Simulation summary

When a substitutional Lu impurity at the Ba site in Ruddlesden-Popper Ba2ZrO4 (space group I4/mmm, tetragonal) (on 1 of 10 sublattice sites) is calculated with r²SCAN, the lattice parameter a is 4.195 Å, the unit-cell parameter c is 13.26 Å, the average distance from the impurity site to the 9 nearest atoms is 2.735 Å and the relative change in mean atomic volume is -1.597 %. When a substitutional I impurity at the Br site in ThBrCl (space group P21/m, monoclinic) (on 1 of 8 sublattice sites) is calculated with r2SCAN+D4+SOC, the mean density of states in a window of roughly ±0.4 eV centred on EF is 0.430 states/eV per atom. When the (11-20) facet of Pd2NiSb6 (space group P-31m, trigonal) (13.2 Å thick film) is calculated with r2SCAN+rVV10 (remark: doubtful: it includes the strain energy of another functional's geometry), the γ_surf is 0.90 J/m². When the (001) facet of Ti3CuAl2 (space group P2/m, monoclinic) (6.8 Å thick film) is calculated with PBEsol+DMFT, the largest paramagnetic-state d-shell local moment at long times is 0.394 μB, the maximum equal-time d-shell moment is 1.731 μB and the mass enhancement factor is 1.331. When aluminum oxychloride (AlOCl) (space group Pca21, orthorhombic) is calculated with LDA, the CBM effective mass is 0.49 m₀. We ran r²SCAN on the (11-20) facet of CoAg3Cu2 (space group P3m1, trigonal) (8.2 Å thick film) and found that its γ_surf is 1.10 J/m². When a substitutional Ti impurity at the Ca site (next to 3 Ca, 1 Mg and 12 Pd) in Ca3MgPd8 (space group R3m, rhombohedral) (on 1 of 12 sublattice sites) is calculated with HISS, the mean density of states in a window of roughly ±0.4 eV centred on EF is 0.344 states/eV per atom, the spin polarization around the Fermi energy is 4.93 %, the total magnetic moment per cell is 1.758 μB and the largest atomic spin magnetic moment is 1.279 μB. We ran BEEF-vdW on a neutral Si-on-W antisite in WTi2Si2C5 (space group R3m, rhombohedral) (40-atom supercell, referenced to the pure elements) (remark: doubtful: it includes the strain energy of another functional's geometry) and found that its formation energy is -0.91 eV. We ran PET-OMat-S (machine-learned potential) on a substitutional Ge impurity at the N site (site 3 of 3) in Y2C3N6 (space group C2/m, monoclinic) (on 1 of 18 sublattice sites) and found that its substitution energy is 5.69 eV. We ran PBEsol+SOC on As substituting for Sn in TaNbSn4 (space group I4/mcm) (1 in 16) and found that its mean density of states in a window of roughly ±0.4 eV centred on EF is 0.570 states/eV per atom. We ran r²SCAN on the (010) facet of Hf2NbWC4 (space group C2/m, monoclinic) (6.3 Å thick film) and found that its workfunction is 3.67 eV. When the (100) facet of Y2S2Se (space group Immm, orthorhombic) (12.0 Å thick film) is calculated with LDA, the ionisation energy is 4.95 eV. We ran PBEsol on Cr substituting for V (6-fold site) in HfNbV2O8 (space group Cm) (1 in 6) and found that its mean density of states in a window of roughly ±0.4 eV centred on EF is 0.205 states/eV per atom, its spin polarization around the Fermi energy is 92.83 %, its total magnetic moment per cell is 10 μB and its largest atomic spin magnetic moment is 2.330 μB. When a neutral C interstitial in RhPdIn2 (space group P4/mmm) (32-atom cell, from the pure elements) is calculated with PBEsol, the formation energy is 3.44 eV. When Sr2HfS4 (space group Pbam, orthorhombic) is calculated with HSE06, the average volume per atom is 25.0 Å3/atom. When a neutral Ge-on-Ti antisite (15-fold site) in Ti3GeN (space group Cmcm, orthorhombic) (supercell of 30 atoms) is calculated with r²SCAN, the largest atomic shift in the host crystal is 0.260 Å.